First-principles data

r²SCAN predicts that Sc₂BC₂ (I4/mmm) has a surface energy for the energetically favored orientation and termination of 1.30 J/m2 and a work function ϕ of the energetically favoured termination of the easiest-to-form crystal face of 3.22 eV.